Within RPBE, the (100) surface of ScZr4N in C2/c is found to have a DFT-RPBE adsorption energy E_ads of H of -1.072 eV.
Sc3Cu (031) in #62 was studied in RPBE, where its DFT-RPBE adsorption energy E_ads of H equals -1.11 eV.
Nd2Cd7 (0001) in #164 was studied in RPBE, where its DFT-RPBE adsorption energy E_ads of H equals 0.14 eV, its OH adsorption energy using the revised PBE functional of Hammer, Hansen and Nørskov equals -0.10 eV and its RPBE adsorption energy of H relative to that of OH equals 0.24 eV.
Ca5Pd2Bi (001) in #140 was studied in RPBE, where its DFT-RPBE adsorption energy E_ads of H equals -0.37 eV.
Within RPBE, Mn3MoS6 (-213) in #2 is found to have a DFT-RPBE adsorption energy E_ads of H of 0.12 eV.
Sr2Pt4SiAs2 (001) in #119 was studied in RPBE, where its DFT-RPBE adsorption energy E_ads of H equals -0.08 eV, its CO adsorption energy using the revised PBE functional of Hammer, Hansen and Nørskov equals -0.843 eV and its RPBE adsorption energy of H relative to that of CO equals 0.77 eV.
Sc2NiSi3 (111) in #69 was studied in RPBE, where its DFT-RPBE adsorption energy E_ads of H equals -0.38 eV.
Within RPBE, HfNb2Mo (110) in #225 (slab: large) is found to have a DFT-RPBE adsorption energy E_ads of H of -0.81 eV.
TiNbC2 (10-14) in #166 (slab: large) was studied in RPBE, where its DFT-RPBE adsorption energy E_ads of H equals 0.11 eV, its OH adsorption energy using the revised PBE functional of Hammer, Hansen and Nørskov equals 0.06 eV and its RPBE adsorption energy of H relative to that of OH equals 0.05 eV.
The (10-14) surface of CaMgS2 in R-3m was studied in RPBE, where its DFT-RPBE adsorption energy E_ads of H equals 1.93 eV.
Zr3O (0001) in #167 (slab: large) was studied in RPBE, where its DFT-RPBE adsorption energy E_ads of H equals -1.05 eV.
The (110) surface of Zr5Te4 in I4/m was studied in RPBE, where its DFT-RPBE adsorption energy E_ads of H equals -0.41 eV.